{"formula": "Zn3BeTe4", "sg": "P-43m", "xc": "r²SCAN+rVV10", "κ_L along a at 300 K (BTE, r2SCAN) [W/m-K]": 16.45, "component of the lattice thermal conductivity tensor along b at 300 K (DFT-r2SCAN, BTE) [W/m-K]": 16.45, "c-axis lattice thermal conductivity at 300 K from the Boltzmann transport equation with r2SCAN [W/m-K]": 16.45, "mean free path above which phonons carry half of the heat at 300 K (Boltzmann transport, r²SCAN) [nm]": 278.4, "Tr(κ_L)/3 of the isotopically pure material at 300 K (BTE, r2SCAN functional) [W/m-K]": 17.30, "four-phonon contribution to the total scattering rate of heat-carrying phonons at 300 K (BTE, r2SCAN) [%]": 15.3}
{"formula": "MgZn2Te3", "sg": "Cc", "xc": "r2SCAN meta-GGA", "elastic shear modulus [GPa]": 20, "modulus of elasticity [GPa]": 52}
{"formula": "NiGa2Se4", "sg": "P-3m1", "xc": "r2SCAN meta-GGA", "elastic shear modulus [GPa]": 18, "modulus of elasticity [GPa]": 44}
{"formula": "double perovskite Ba2TmNbO6", "xc": "GGA-PBEsol", "f-electron excitation energy to the unoccupied bands in the Hubbard-I approximation [eV]": 5.0}
{"formula": "(10-10) Ti2P surface", "sg": "P-62m", "xc": "r2SCAN meta-GGA", "work function [eV]": 3.99}
{"formula": "AlB2-type TaB2", "xc": "r2SCAN meta-GGA", "ΔE_f [eV atom⁻¹]": -0.68, "lab value": "formation enthalpy -209.2 kJ/mol (hexagonal, 298 K)"}
{"formula": "Ba2SnTe3", "sg": "Pnma", "xc": "HSE06 hybrid DFT", "theoretical minimum direct band gap [eV]": 1.39}
{"formula": "stannite-type CuZn2GaSe4", "xc": "r2SCAN meta-GGA", "κ_L along a at 300 K (BTE, r2SCAN) [W/m-K]": 9.17, "component of the lattice thermal conductivity tensor along b at 300 K (DFT-r2SCAN, BTE) [W/m-K]": 9.17, "c-axis lattice thermal conductivity at 300 K from the Boltzmann transport equation with r2SCAN [W/m-K]": 9.94, "mean free path above which phonons carry half of the heat at 300 K (Boltzmann transport, r²SCAN) [nm]": 149.7, "Tr(κ_L)/3 of the isotopically pure material at 300 K (BTE, r2SCAN functional) [W/m-K]": 9.59, "four-phonon contribution to the total scattering rate of heat-carrying phonons at 300 K (BTE, r2SCAN) [%]": 13.2}